compound	symmetry	theory	spin moment of Ag [μB]
orthorhombic Cs$_{2}$AgF$_{4}$	Cmce	revTPSS	0.54